Computed values

* CuMgPdF6 [P42nm]: r²SCAN+U mean Bader charge (Cu) 1.47 e, mean Bader charge (Mg) 1.80 e, mean Bader charge (Pd) 1.34 e, mean Bader charge (F) -0.77 e
* calcium iridium nitride (Ca2IrN2) [I4/mmm]: DFT-r2SCAN mean Bader charge (Ca) 1.47 e, mean Bader charge (Ir) 0.02 e, mean Bader charge (N) -1.48 e
* Sn3O2F2 [Pnma]: r²SCAN+rVV10 mean Bader charge (Sn) 1.43 e, mean Bader charge (O) -1.33 e, mean Bader charge (F) -0.81 e
* intermetallic VMnAl [I4mm]: DFT-r2SCAN mean Bader charge (V) 0.40 e, mean Bader charge (Mn) -0.59 e, mean Bader charge (Al) 0.19 e
* Ni12SiAs3 [P4/mmm]: DFT-r2SCAN mean Bader charge (Ni) 0.01 e, mean Bader charge (Si) 0.44 e, mean Bader charge (As) -0.17 e
* intermetallic SrCu2Ga3 [Cmcm]: DFT-r2SCAN mean Bader charge (Sr) 1.33 e, mean Bader charge (Cu) -0.30 e, mean Bader charge (Ga) -0.24 e
* MgHf2Ir2 [P4/mbm]: DFT-r2SCAN mean Bader charge (Mg) 1.45 e, mean Bader charge (Hf) 1.67 e, mean Bader charge (Ir) -2.40 e
* manganese protactinium oxide (Mn3Pa2O8) [C2/m]: r²SCAN+U mean Bader charge (Mn) 1.55 e, mean Bader charge (Pa) 2.94 e, mean Bader charge (O) -1.32 e
* niobium cobalt germanide (Nb2Co3Ge) [P6_3/mmc]: DFT-r2SCAN mean Bader charge (Nb) 0.90 e, mean Bader charge (Co) -0.36 e, mean Bader charge (Ge) -0.72 e
* intermetallic Ta2Ga3Al4 [C2/m]: DFT-r2SCAN mean Bader charge (Ta) -0.15 e, mean Bader charge (Ga) -0.60 e, mean Bader charge (Al) 0.52 e
* BaYb2O4 [Pnma]: DFT-r2SCAN mean Bader charge (Ba) 1.51 e, mean Bader charge (Yb) 2.11 e, mean Bader charge (O) -1.43 e
* Y6Ni13Al4 [Im-3m]: DFT-r2SCAN mean Bader charge (Y) 1.59 e, mean Bader charge (Ni) -1.14 e, mean Bader charge (Al) 1.31 e
* C26H32B2N2P2 [P-1]: r²SCAN+rVV10 mean Bader charge (C) -0.09 e, mean Bader charge (H) -0.06 e, mean Bader charge (B) 1.72 e, mean Bader charge (P) 1.64 e, mean Bader charge (N) -1.31 e
* CuMg14CoO16 [Pmmm]: r²SCAN+U mean Bader charge (Cu) 1.13 e, mean Bader charge (Mg) 1.74 e, mean Bader charge (Co) 1.32 e, mean Bader charge (O) -1.68 e
* sodium chloride (NaCl3) [Pm-3n]: DFT-r2SCAN mean Bader charge (Na) 0.91 e, mean Bader charge (Cl) -0.30 e
* sodium thallium silver fluoride (NaTl2AgF6) [R3]: DFT-r2SCAN mean Bader charge (Na) 0.91 e, mean Bader charge (Tl) 1.40 e, mean Bader charge (Ag) 0.77 e, mean Bader charge (F) -0.75 e
* intermetallic SrYNi10 [Pmmm]: DFT-r2SCAN mean Bader charge (Sr) 1.29 e, mean Bader charge (Y) 1.74 e, mean Bader charge (Ni) -0.30 e
* intermetallic Ni14RuGa [Amm2]: DFT-r2SCAN mean Bader charge (Ni) -0.01 e, mean Bader charge (Ru) -0.24 e, mean Bader charge (Ga) 0.44 e
* yttrium iron nickel silicide (YFeNiSi2) [I-4m2]: DFT-r2SCAN mean Bader charge (Y) 1.73 e, mean Bader charge (Fe) -0.29 e, mean Bader charge (Ni) -0.64 e, mean Bader charge (Si) -0.40 e
* aluminum titanium bromide (Al2TiBr8) [Pnnm]: r²SCAN+U+rVV10 mean Bader charge (Al) 2.36 e, mean Bader charge (Ti) 1.47 e, mean Bader charge (Br) -0.77 e
* intermetallic Ca3Ag11 [Immm]: DFT-r2SCAN mean Bader charge (Ca) 1.44 e, mean Bader charge (Ag) -0.39 e
* Er2Rh3Si [R-3m]: DFT-r2SCAN mean Bader charge (Er) 1.51 e, mean Bader charge (Rh) -1.06 e, mean Bader charge (Si) 0.16 e
* lead copper bromide (Pb2CuBr5) [C2/c]: r²SCAN+rVV10 mean Bader charge (Pb) 1.18 e, mean Bader charge (Cu) 0.59 e, mean Bader charge (Br) -0.59 e
* Mn2Pd3In [Cmmm]: DFT-r2SCAN mean Bader charge (Mn) 0.79 e, mean Bader charge (Pd) -0.71 e, mean Bader charge (In) 0.54 e